Simulation summary

HSE06 gives an extra hydrogen atom in an interstitial position near the SiO2/SiC(1-100) boundary (4H polytype) (1.8 Å into the 4H-SiC from interface 2, bonded to 1 Si at charge +1, bonded to 1 Si at charge -1) (remark: one site in one model; includes a wider rearrangement of the stack; involves a charge that breaks a bond of the interface's own; the defect moves or rebonds away from this site; this method missed its lab check) a (+1/0) charge transition level above the VBM of 4H-SiC of 0.91 eV, an energy of the 4H-SiC CBM above the +1/0 transition level of 2.23 eV, an E_t − E_v (+1/0), a-SiO2 of 3.40 eV, an E_C − E_t (+1/0, a-SiO2) of 4.07 eV, a (0/-1) charge transition level above the VBM of 4H-SiC of 2.03 eV and an energy of the 4H-SiC CBM above the 0/-1 transition level of 1.10 eV.